Crystal, Space group, System, Method, Remark, Result
the gas-phase reaction Mo(OtBu)6 + NH3 → Mo(NH2)(OtBu)5 + tBuOH, -, -, ωB97M(2)//PBE0-D3(BJ), not checked against measurements; the barrier from the reactants' complex may be much higher, single-step enthalpy of the transition state relative to separated reactants at 298 K 175.7 kJ/mol
missing O atom near the interface of amorphous Al2O3 with amorphous InGaZn4O7, -, 0.4 Å from interface 2 on the amorphous Al2O3 side, HISS, one site in one model; one charge is only metastable; a nearby site is lower; a lower state of another sort isn't counted; includes a wider rearrangement of the stack; an unsure charge correction; a lower structure may be missing; the same calculation in HSE06 missed its lab check, (+2/+1) charge transition level above the VBM of amorphous InGaZn4O7 4.69 eV; (+2/0) charge transition level above the VBM of amorphous InGaZn4O7 3.72 eV
adsorbate-free InN(10-10), -, "reaction B(C2H5)3(g) → B(C2H5)2* + C2H5* (dissociative adsorption; B(C2H5)2 goes to the N atom and C2H5 to the In atom) at two bonded surface atoms (bare In and bare N), in-plane supercell area 1.61 nm²", r2SCAN+rVV10, this method missed its lab check on barriers, barrier height referenced to the adsorbed state 0.30 eV; E_TS − E(separated reactants) -1.57 eV; backward reaction barrier 1.33 eV
the reaction SiHF2* → SiF2* + H* on Si-terminated TaSi2(10-12), -, -, rev-vdW-DF2, this method missed its lab check, forward activation barrier from the adsorbed reactant 0.34 eV
supported Ru_3 cluster on bare TiC(100), -, -, r2SCAN+rVV10, "this method missed its lab check; reactions weren't searched for, so a lower one may exist", energy difference E(surface bonds broken) − E(lowest intact form) -0.52 eV
β-trisilicon tetranitride, -, "silicon–oxygen complex (Si_N–O_N), charge -2, C1 symmetry, local vibrational mode: the only one, in a phonon gap", r2SCAN meta-GGA, may lie within the host's longitudinal optical band, squared amplitude of the normalized mass-weighted eigenvector on a Si atom 1.64 Å from the defect O 0.19; proportion of the vibrational mode's kinetic energy localised on the oxygen of the defect 0.16; squared amplitude of the normalized mass-weighted eigenvector on a Si atom 1.63 Å from the defect O 0.16; fraction of the mode's kinetic energy on a nearby Si atom 0.07
W, Im-3m, "Ni migration by the vacancy mechanism, on W's site, paired with a vacancy of W", r2SCAN meta-GGA, this method missed its lab check on differences between solutes, activation energy of diffusion with equilibrium vacancies 5.10 eV; extrinsic diffusion activation energy (fixed vacancy concentration) 1.50 eV
polar orthorhombic (Pca21) ZrO2 with La on 3.12% of the cation sites and F on 1.56% of the anion sites, -, "stress-free, one quasi-random Zr31LaO63F cell, uniform polarization reversal with oxygen crossing the cation planes, through Pbcm", HSE06 on r2SCAN+rVV10 geometries, not checked against measurements, "transition-state energy for polarization switching, relative to the initial polar state 158.9 meV per formula unit"